We ran r²SCAN on RbReCl6 [R-3] (-0.5% biaxial strain in the (10-10) plane) and found that its density of states within about 0.2 eV of the Fermi level is 0.528 states/eV per atom, its spin polarisation near the Fermi level is 100 %, its largest spin moment on one atom is 1.413 μB, its energy relative to the unstrained cell is 0.105 meV/atom and its mean in-plane stress, positive in tension is -0.126 GPa. We ran vdW-DF2 on RbKPdCl4 [Pmmm] and found that its highest zone-centre vibration of the computed cell is 284.9 cm⁻¹. We ran PET-MAD-S 1.6+D3(BJ) (machine-learned potential) on ordered LiMg0.5Cd0.5P [P-4m2, No. 115] and found that its formation energy is -0.76 eV per atom. When LiAlTe2 [P-3m1, No. 164] is calculated with GGA-PBEsol, the bulk modulus is 41 GPa. When ordered TiS1.5Te0.5 [Pmn2_1, No. 31] is calculated with r2SCAN+rVV10, the volume is 22.2 Å³ per atom. We ran r2SCAN+rVV10+SOC on Si3CGe2 [I-4m2, No. 119] and found that its density of states within about 0.2 eV of the Fermi level is 0.042 states/eV per atom. When CdGa4Bi4Te [R3m, No. 160] (+3% biaxial strain in the (11-20) plane, other dimensions held) is calculated with GGA-PBEsol (remark: without LO-TO splitting), the highest zone-center phonon frequency is 171 cm⁻¹. When Nb3CrC4 [Pm-3m, No. 221] (+2% biaxial strain in the (001) plane) is calculated with HISS, the lowest optical phonon at the zone centre (negative if imaginary) is 192.2 cm⁻¹. We ran GGA-PBEsol on CuAl2S3Br [Cm, No. 8] and found that its computed band gap is 1.70 eV. When HfZrPtTe6 [Cm, No. 8] is calculated with rVV10, the volume is 30.4 Å³ per atom. We ran HSE on Ag3SO4F [P-43m, No. 215] (-3% uniaxial strain along [110], other dimensions held) and found that its lowest optical phonon at the zone centre (negative if imaginary) is 36.75 cm⁻¹. We ran GGA-PBEsol on δ′-NbN [P63/mmc] (+0.8% uniaxial strain along [0001]) (remark: without LO-TO splitting) and found that its highest zone-center phonon frequency is 653 cm⁻¹.